Relaxed structures from a DFT study of Si2Cl6 adsorbed on Si-terminated IrSi(011) (axes b < a < c) precovered with 3.8 PF3 per nm²

They can include metastable forms and reference structures, such as a clean host or a free molecule. Learned potentials proposed many of the starting structures, and made any amorphous part.

A slab (Cl6F18Ir48P6Si50), relaxed in rev-vdW-DF2 with the first 48 atoms held:
128
Lattice="13.176 0 0 -5.5698 11.9409 0 0 0 27.5" pbc="T T F"
Si 6.923 2.416 6
Si -0.296 2.818 6
Si 2.237 5.401 6
Si 8.194 5.803 6
Si -2.449 8.386 6
Si 3.507 8.788 6
Si 6.04 11.371 6
Si -1.179 11.774 6
Ir 0.398 0.6 6.788
Ir 4.62 2.107 6.788
Ir 8.888 3.585 6.788
Ir -0.066 5.092 6.788
Ir 4.201 6.571 6.788
Ir 8.423 8.078 6.788
Ir -0.485 9.556 6.788
Ir 3.737 11.063 6.788
Ir 6.696 0.194 7.05
Ir 10.963 1.672 7.05
Ir 2.009 3.179 7.05
Ir 6.277 4.657 7.05
Ir -2.677 6.164 7.05
Ir 1.59 7.643 7.05
Ir 5.812 9.15 7.05
Ir -3.096 10.628 7.05
Si 2.703 0.961 7.837
Si 8.66 1.364 7.837
Si 11.193 3.947 7.837
Si 3.973 4.349 7.837
Si 6.506 6.932 7.837
Si -0.713 7.334 7.837
Si 1.82 9.917 7.837
Si 7.777 10.319 7.837
Si 12.434 0.724 8.916
Si 5.215 1.126 8.916
Si 7.747 3.709 8.916
Si 0.528 4.111 8.916
Si 3.061 6.694 8.916
Si 9.018 7.096 8.916
Si -1.625 9.68 8.916
Si 4.331 10.082 8.916
Ir 10.131 0.415 9.704
Ir 1.222 1.894 9.704
Ir 5.444 3.401 9.704
Ir 9.712 4.879 9.704
Ir 0.758 6.386 9.704
Ir 5.025 7.864 9.704
Ir -3.929 9.371 9.704
Ir 0.339 10.849 9.704
Ir 3.301 0.001 9.892
Ir 7.539 1.51 9.913
Ir -1.381 2.986 9.905
Ir 2.85 4.497 9.913
Ir 7.11 5.966 9.909
Ir -1.841 7.466 9.907
Ir 2.422 8.955 9.912
Ir 6.649 10.45 9.898
Si 3.526 2.274 10.713
Si 4.831 5.641 10.73
Si 9.474 2.681 10.784
Si -1.15 5.234 10.775
Si 7.346 8.216 10.78
Si 0.092 8.634 10.76
Si 2.68 11.2 10.766
Si -4.611 11.644 10.769
Si 3.882 8.146 11.845
Si -0.79 11.075 11.831
Si 5.31 11.429 11.849
Si 0.076 2.144 11.87
Si 6.196 2.508 11.857
Si 8.573 5.133 11.879
Si 1.419 5.462 11.866
Si -3.206 8.415 11.854
Ir 6.901 0.265 12.504
Ir 10.959 1.878 12.529
Ir -2.501 6.233 12.547
Ir 1.566 7.843 12.524
Ir 5.996 9.239 12.532
Ir -3.109 10.815 12.472
Ir 2.163 3.258 12.555
Ir 6.313 4.843 12.6
Ir 4.226 1.317 12.762
Ir 3.663 5.859 12.77
Ir 8.329 2.836 13.234
Ir -0.475 4.313 13.186
Ir 8.011 7.285 13.191
Ir -1.033 8.874 13.192
Ir 3.325 10.229 13.222
Ir 7.464 11.848 13.185
Si 8.226 9.616 13.342
Si 0.987 10.043 13.346
Si 9.146 0.617 13.363
Si 1.93 1.052 13.365
Si 4.412 3.619 13.367
Si 10.351 4.044 13.437
Si -0.282 6.652 13.416
Si 5.622 7.032 13.367
P -1.653 9.367 15.245
P 7.621 2.575 15.316
P 0.121 3.954 15.269
P 8.3 6.815 15.324
P 3.437 9.505 15.311
P 6.945 11.835 15.335
F 0.739 2.61 15.825
F 4.539 8.504 15.838
F -3.137 9.431 15.803
F -1.188 10.776 15.781
F 7.357 1.122 15.89
F 6.285 3.215 15.856
F 1.209 4.93 15.864
F 9.736 6.601 15.95
F 2.196 8.74 15.934
F 11.581 0.991 15.989
F 7.607 5.565 15.992
F 6.26 10.572 15.991
F -0.967 4.152 16.4
F 7.777 7.888 16.358
F -1.05 8.497 16.418
F 3.565 10.599 16.437
F -5.031 11.931 16.356
F 8.594 3.053 16.459
Cl 4.208 5.544 16.904
Cl 3.667 1.619 17.032
Si 4.505 4.668 18.736
Si 3.364 2.621 18.796
Cl 6.506 4.36 19.041
Cl 1.362 2.962 19.058
Cl 3.778 5.9 20.2
Cl 4.07 1.488 20.347

A slab (Cl6F18Ir48P6Si50), relaxed in rev-vdW-DF2 with the first 48 atoms held:
128
Lattice="13.176 0 0 -5.5698 11.9409 0 0 0 27.5" pbc="T T F"
Si 6.923 2.416 6
Si -0.296 2.818 6
Si 2.237 5.401 6
Si 8.194 5.803 6
Si -2.449 8.386 6
Si 3.507 8.788 6
Si 6.04 11.371 6
Si -1.179 11.774 6
Ir 0.398 0.6 6.788
Ir 4.62 2.107 6.788
Ir 8.888 3.585 6.788
Ir -0.066 5.092 6.788
Ir 4.201 6.571 6.788
Ir 8.423 8.078 6.788
Ir -0.485 9.556 6.788
Ir 3.737 11.063 6.788
Ir 6.696 0.194 7.05
Ir 10.963 1.672 7.05
Ir 2.009 3.179 7.05
Ir 6.277 4.657 7.05
Ir -2.677 6.164 7.05
Ir 1.59 7.643 7.05
Ir 5.812 9.15 7.05
Ir -3.096 10.628 7.05
Si 2.703 0.961 7.837
Si 8.66 1.364 7.837
Si 11.193 3.947 7.837
Si 3.973 4.349 7.837
Si 6.506 6.932 7.837
Si -0.713 7.334 7.837
Si 1.82 9.917 7.837
Si 7.777 10.319 7.837
Si 12.434 0.724 8.916
Si 5.215 1.126 8.916
Si 7.747 3.709 8.916
Si 0.528 4.111 8.916
Si 3.061 6.694 8.916
Si 9.018 7.096 8.916
Si -1.625 9.68 8.916
Si 4.331 10.082 8.916
Ir 10.131 0.415 9.704
Ir 1.222 1.894 9.704
Ir 5.444 3.401 9.704
Ir 9.712 4.879 9.704
Ir 0.758 6.386 9.704
Ir 5.025 7.864 9.704
Ir -3.929 9.371 9.704
Ir 0.339 10.849 9.704
Ir 3.301 0.001 9.892
Ir 7.539 1.51 9.913
Ir -1.381 2.986 9.905
Ir 2.85 4.497 9.913
Ir 7.11 5.966 9.909
Ir -1.84 7.466 9.907
Ir 2.421 8.955 9.912
Ir 6.649 10.45 9.898
Si 3.526 2.274 10.713
Si 4.831 5.641 10.729
Si 9.473 2.681 10.784
Si -1.15 5.235 10.776
Si 7.346 8.216 10.78
Si 0.092 8.634 10.76
Si 2.68 11.2 10.767
Si -4.611 11.644 10.769
Si 3.881 8.147 11.845
Si -0.79 11.075 11.831
Si 5.311 11.43 11.848
Si 0.076 2.145 11.87
Si 6.196 2.508 11.857
Si 8.572 5.133 11.878
Si 1.417 5.463 11.867
Si -3.206 8.416 11.854
Ir 6.901 0.265 12.504
Ir 10.958 1.879 12.528
Ir -2.502 6.234 12.548
Ir 1.565 7.844 12.526
Ir 5.996 9.24 12.532
Ir -3.109 10.815 12.471
Ir 2.163 3.259 12.555
Ir 6.312 4.844 12.599
Ir 4.226 1.318 12.761
Ir 3.662 5.86 12.768
Ir 8.328 2.835 13.236
Ir -0.477 4.314 13.184
Ir 8.011 7.286 13.19
Ir -1.033 8.877 13.196
Ir 3.326 10.231 13.222
Ir 7.464 11.85 13.186
Si 8.226 9.617 13.342
Si 0.987 10.045 13.349
Si 9.146 0.618 13.362
Si 1.93 1.054 13.364
Si 4.412 3.62 13.366
Si 10.348 4.045 13.435
Si -0.284 6.654 13.418
Si 5.622 7.033 13.366
P -1.663 9.389 15.242
P 7.62 2.567 15.317
P 0.101 3.952 15.273
P 8.303 6.813 15.322
P 3.443 9.512 15.313
P 6.951 11.844 15.336
F 0.76 2.625 15.823
F 4.555 8.523 15.841
F -3.148 9.434 15.8
F -1.222 10.813 15.762
F 7.36 1.111 15.887
F 6.282 3.201 15.861
F 1.149 4.959 15.887
F 9.741 6.61 15.948
F 2.209 8.737 15.937
F 11.593 1.005 15.99
F 7.622 5.553 15.983
F 6.264 10.586 16
F 0.549 0 16.353
F -1.004 4.104 16.393
F 7.771 7.877 16.359
F -1.044 8.543 16.424
F 3.563 10.61 16.436
F 8.591 3.044 16.464
Cl 4.176 5.522 16.718
Cl 3.657 1.627 17.157
Si 4.44 4.811 18.626
Si 3.322 2.76 18.833
Cl 6.436 4.554 18.999
Cl 1.314 3.097 19.052
Cl 3.666 6.158 19.958
Cl 4.025 1.762 20.477

A slab (Cl6F18Ir48P6Si50), relaxed in rev-vdW-DF2 with the first 48 atoms held:
128
Lattice="13.176 0 0 -5.5698 11.9409 0 0 0 27.5" pbc="T T F"
Si 6.923 2.416 6
Si -0.296 2.818 6
Si 2.237 5.401 6
Si 8.194 5.803 6
Si -2.449 8.386 6
Si 3.507 8.788 6
Si 6.04 11.371 6
Si -1.179 11.774 6
Ir 0.398 0.6 6.788
Ir 4.62 2.107 6.788
Ir 8.888 3.585 6.788
Ir -0.066 5.092 6.788
Ir 4.201 6.571 6.788
Ir 8.423 8.078 6.788
Ir -0.485 9.556 6.788
Ir 3.737 11.063 6.788
Ir 6.696 0.194 7.05
Ir 10.963 1.672 7.05
Ir 2.009 3.179 7.05
Ir 6.277 4.657 7.05
Ir -2.677 6.164 7.05
Ir 1.59 7.643 7.05
Ir 5.812 9.15 7.05
Ir -3.096 10.628 7.05
Si 2.703 0.961 7.837
Si 8.66 1.364 7.837
Si 11.193 3.947 7.837
Si 3.973 4.349 7.837
Si 6.506 6.932 7.837
Si -0.713 7.334 7.837
Si 1.82 9.917 7.837
Si 7.777 10.319 7.837
Si 12.434 0.724 8.916
Si 5.215 1.126 8.916
Si 7.747 3.709 8.916
Si 0.528 4.111 8.916
Si 3.061 6.694 8.916
Si 9.018 7.096 8.916
Si -1.625 9.68 8.916
Si 4.331 10.082 8.916
Ir 10.131 0.415 9.704
Ir 1.222 1.894 9.704
Ir 5.444 3.401 9.704
Ir 9.712 4.879 9.704
Ir 0.758 6.386 9.704
Ir 5.025 7.864 9.704
Ir -3.929 9.371 9.704
Ir 0.339 10.849 9.704
Ir 3.301 0 9.891
Ir 7.539 1.51 9.912
Ir -1.382 2.985 9.905
Ir 2.851 4.497 9.915
Ir 7.11 5.965 9.91
Ir -1.841 7.466 9.906
Ir 2.422 8.956 9.912
Ir 6.649 10.45 9.899
Si 3.526 2.273 10.711
Si 4.833 5.641 10.73
Si 9.474 2.681 10.785
Si -1.151 5.234 10.773
Si 7.347 8.215 10.78
Si 0.091 8.636 10.761
Si 2.68 11.201 10.767
Si -4.611 11.644 10.769
Si 3.882 8.146 11.844
Si -0.791 11.075 11.832
Si 5.309 11.43 11.85
Si 0.074 2.142 11.87
Si 6.198 2.509 11.857
Si 8.575 5.132 11.88
Si 1.422 5.46 11.863
Si -3.205 8.416 11.855
Ir 6.903 0.266 12.505
Ir 10.959 1.88 12.531
Ir -2.5 6.234 12.547
Ir 1.568 7.844 12.522
Ir 5.996 9.238 12.531
Ir -3.11 10.817 12.471
Ir 2.159 3.251 12.554
Ir 6.314 4.844 12.603
Ir 4.226 1.317 12.756
Ir 3.663 5.857 12.768
Ir 8.333 2.84 13.235
Ir -0.471 4.318 13.182
Ir 8.013 7.285 13.194
Ir -1.032 8.878 13.194
Ir 3.326 10.23 13.226
Ir 7.459 11.845 13.187
Si 8.228 9.615 13.341
Si 0.988 10.044 13.343
Si 9.145 0.619 13.365
Si 1.925 1.051 13.369
Si 4.412 3.619 13.362
Si 10.357 4.045 13.442
Si -0.28 6.656 13.408
Si 5.622 7.033 13.367
P 7.634 2.593 15.321
P 0.164 4.02 15.263
P 8.303 6.826 15.329
P -1.631 9.336 15.263
P 3.426 9.495 15.313
P 6.919 11.806 15.332
F 1.429 4.836 15.735
F 4.491 8.447 15.832
F -3.114 9.444 15.816
F -1.114 10.712 15.836
F 7.351 1.142 15.891
F 0.547 2.643 15.934
F 6.318 3.26 15.878
F 9.739 6.6 15.949
F 2.16 8.776 15.941
F 11.493 0.907 15.983
F 7.597 5.591 16.015
F 6.288 10.504 15.969
F 0.494 0.009 16.37
F -0.829 4.515 16.391
F 7.799 7.914 16.356
F -1.064 8.414 16.414
F 3.603 10.578 16.443
Cl 3.561 1.76 16.506
F 8.624 3.054 16.458
Cl 4.325 5.529 17.336
Si 3.889 2.152 18.497
Si 3.55 4.442 18.891
Cl 5.815 1.644 18.97
Cl 1.544 4.816 19.059
Cl 2.585 1.047 19.621
Cl 4.488 4.976 20.63

A slab (Cl6F18Ir48P6Si50), relaxed in rev-vdW-DF2 with the first 48 atoms held:
128
Lattice="13.176 0 0 -5.5698 11.9409 0 0 0 27.5" pbc="T T F"
Si 6.923 2.416 6
Si -0.296 2.818 6
Si 2.237 5.401 6
Si 8.194 5.803 6
Si -2.449 8.386 6
Si 3.507 8.788 6
Si 6.04 11.371 6
Si -1.179 11.774 6
Ir 0.398 0.6 6.788
Ir 4.62 2.107 6.788
Ir 8.888 3.585 6.788
Ir -0.066 5.092 6.788
Ir 4.201 6.571 6.788
Ir 8.423 8.078 6.788
Ir -0.485 9.556 6.788
Ir 3.737 11.063 6.788
Ir 6.696 0.194 7.05
Ir 10.963 1.672 7.05
Ir 2.009 3.179 7.05
Ir 6.277 4.657 7.05
Ir -2.677 6.164 7.05
Ir 1.59 7.643 7.05
Ir 5.812 9.15 7.05
Ir -3.096 10.628 7.05
Si 2.703 0.961 7.837
Si 8.66 1.364 7.837
Si 11.193 3.947 7.837
Si 3.973 4.349 7.837
Si 6.506 6.932 7.837
Si -0.713 7.334 7.837
Si 1.82 9.917 7.837
Si 7.777 10.319 7.837
Si 12.434 0.724 8.916
Si 5.215 1.126 8.916
Si 7.747 3.709 8.916
Si 0.528 4.111 8.916
Si 3.061 6.694 8.916
Si 9.018 7.096 8.916
Si -1.625 9.68 8.916
Si 4.331 10.082 8.916
Ir 10.131 0.415 9.704
Ir 1.222 1.894 9.704
Ir 5.444 3.401 9.704
Ir 9.712 4.879 9.704
Ir 0.758 6.386 9.704
Ir 5.025 7.864 9.704
Ir -3.929 9.371 9.704
Ir 0.339 10.849 9.704
Ir 3.301 -0.001 9.891
Ir 7.539 1.51 9.912
Ir -1.382 2.985 9.905
Ir 2.851 4.497 9.915
Ir 7.111 5.966 9.909
Ir -1.841 7.466 9.906
Ir 2.422 8.956 9.912
Ir 6.649 10.45 9.899
Si 3.527 2.272 10.712
Si 4.832 5.641 10.729
Si 9.473 2.681 10.785
Si -1.152 5.234 10.772
Si 7.347 8.215 10.781
Si 0.09 8.636 10.76
Si 2.679 11.201 10.767
Si -4.611 11.643 10.769
Si 3.883 8.146 11.843
Si -0.791 11.073 11.832
Si 5.309 11.429 11.849
Si 0.074 2.141 11.869
Si 6.197 2.508 11.857
Si 8.575 5.131 11.88
Si 1.422 5.458 11.862
Si -3.207 8.415 11.856
Ir 6.903 0.265 12.505
Ir 10.959 1.877 12.53
Ir -2.5 6.233 12.546
Ir 1.568 7.841 12.52
Ir 5.996 9.238 12.532
Ir -3.11 10.815 12.473
Ir 2.16 3.251 12.555
Ir 6.314 4.843 12.601
Ir 4.227 1.316 12.758
Ir 3.664 5.856 12.768
Ir 8.333 2.84 13.232
Ir -0.472 4.314 13.182
Ir 8.012 7.283 13.194
Ir -1.032 8.873 13.19
Ir 3.325 10.228 13.226
Ir 7.46 11.845 13.186
Si 8.229 9.614 13.344
Si 0.987 10.042 13.341
Si 9.145 0.617 13.365
Si 1.926 1.05 13.368
Si 4.412 3.619 13.363
Si 10.356 4.044 13.441
Si -0.279 6.652 13.404
Si 5.621 7.032 13.365
P 7.634 2.594 15.318
P 0.167 4.01 15.261
P 8.288 6.822 15.331
P -1.62 9.301 15.269
P 3.423 9.49 15.314
P 6.921 11.814 15.331
F 1.402 4.867 15.743
F 4.49 8.445 15.835
F -3.101 9.431 15.822
F 7.373 1.142 15.893
F 0.602 2.64 15.916
F 6.306 3.244 15.868
F 2.157 8.766 15.937
F -1.075 10.656 15.867
F 11.511 0.931 15.981
F 7.556 5.602 16.015
F 9.717 6.571 15.956
F 6.271 10.523 15.97
F 0.498 0.001 16.367
F -0.842 4.455 16.395
F 7.8 7.921 16.355
F -1.074 8.347 16.404
F 3.591 10.572 16.445
F 8.614 3.076 16.455
Cl 3.59 1.657 16.554
Cl 4.279 5.471 17.322
Si 3.971 2.09 18.525
Cl 5.926 1.655 18.95
Si 3.56 4.37 18.895
Cl 1.542 4.666 19.077
Cl 2.746 0.96 19.712
Cl 4.491 4.958 20.62

A slab (Cl6F18Ir48P6Si50), relaxed in rev-vdW-DF2 with the first 48 atoms held:
128
Lattice="13.176 0 0 -5.5698 11.9409 0 0 0 27.5" pbc="T T F"
Si 6.923 2.416 6
Si -0.296 2.818 6
Si 2.237 5.401 6
Si 8.194 5.803 6
Si -2.449 8.386 6
Si 3.507 8.788 6
Si 6.04 11.371 6
Si -1.179 11.774 6
Ir 0.398 0.6 6.788
Ir 4.62 2.107 6.788
Ir 8.888 3.585 6.788
Ir -0.066 5.092 6.788
Ir 4.201 6.571 6.788
Ir 8.423 8.078 6.788
Ir -0.485 9.556 6.788
Ir 3.737 11.063 6.788
Ir 6.696 0.194 7.05
Ir 10.963 1.672 7.05
Ir 2.009 3.179 7.05
Ir 6.277 4.657 7.05
Ir -2.677 6.164 7.05
Ir 1.59 7.643 7.05
Ir 5.812 9.15 7.05
Ir -3.096 10.628 7.05
Si 2.703 0.961 7.837
Si 8.66 1.364 7.837
Si 11.193 3.947 7.837
Si 3.973 4.349 7.837
Si 6.506 6.932 7.837
Si -0.713 7.334 7.837
Si 1.82 9.917 7.837
Si 7.777 10.319 7.837
Si 12.434 0.724 8.916
Si 5.215 1.126 8.916
Si 7.747 3.709 8.916
Si 0.528 4.111 8.916
Si 3.061 6.694 8.916
Si 9.018 7.096 8.916
Si -1.625 9.68 8.916
Si 4.331 10.082 8.916
Ir 10.131 0.415 9.704
Ir 1.222 1.894 9.704
Ir 5.444 3.401 9.704
Ir 9.712 4.879 9.704
Ir 0.758 6.386 9.704
Ir 5.025 7.864 9.704
Ir -3.929 9.371 9.704
Ir 0.339 10.849 9.704
Ir 7.533 1.502 9.915
Ir -1.387 2.974 9.905
Ir 2.848 4.48 9.902
Ir 7.107 5.968 9.897
Ir -1.835 7.472 9.906
Ir 2.422 8.957 9.896
Ir 6.654 10.47 9.917
Ir -2.266 11.937 9.902
Si 7.331 8.238 10.698
Si 2.631 11.232 10.728
Si 3.55 2.241 10.775
Si 9.486 2.649 10.785
Si -1.125 5.216 10.759
Si 4.776 5.661 10.76
Si 0.085 8.663 10.772
Si -4.582 11.635 10.79
Si 8.588 5.065 11.844
Si 1.495 5.441 11.848
Si -3.154 8.464 11.83
Si 0.067 2.137 11.864
Si 6.172 2.457 11.872
Si 3.905 8.074 11.855
Si -0.797 11.102 11.874
Si 5.297 11.461 11.863
Ir 2.184 3.242 12.52
Ir 6.266 4.843 12.496
Ir -2.481 6.217 12.489
Ir 1.57 7.848 12.486
Ir 5.973 9.223 12.528
Ir -3.089 10.848 12.54
Ir 6.843 0.276 12.593
Ir 10.969 1.877 12.578
Ir 8.038 7.274 12.742
Ir 3.324 10.277 12.775
Ir 3.656 5.886 13.143
Ir 4.212 1.327 13.203
Ir 8.35 2.887 13.2
Ir -0.452 4.298 13.208
Ir -1.064 8.826 13.211
Ir 7.436 11.79 13.219
Si -0.248 6.622 13.327
Si 8.255 9.544 13.308
Si 9.109 0.611 13.407
Si 1.853 1.062 13.411
Si 4.408 3.659 13.367
Si 10.382 4.061 13.394
Si 5.75 7.027 13.381
Si 1.01 10.003 13.418
P 7.736 3.445 15.243
P 3.097 6.283 15.24
P 4.524 0.9 15.338
P -0.159 3.792 15.332
P -1.818 8.597 15.29
P 6.763 11.535 15.316
F 8.197 4.875 15.735
F 6.255 3.532 15.805
F 1.614 6.366 15.797
F -2.235 7.165 15.819
F 3.597 7.66 15.827
F -3.104 9.346 15.83
F 10.988 0.205 15.876
F 1.26 3.459 15.943
F 6.555 10.081 15.911
F 5.973 0.822 15.956
F -0.951 2.595 15.991
F -1.627 11.554 16.041
F 3.923 1.954 16.35
F 0.133 0.115 16.441
F 8.349 2.617 16.442
F -0.587 4.884 16.386
F 3.681 5.356 16.379
F -0.831 8.96 16.465
Cl 2.606 10.556 16.463
Si 2.541 10.802 18.506
Cl 5.166 8.39 18.791
Cl 9.333 0.417 19.025
Cl 2.001 7.307 19.029
Cl 0.618 11.193 19.084
Si 3.294 8.823 19.5
Cl 3.365 9.057 21.533
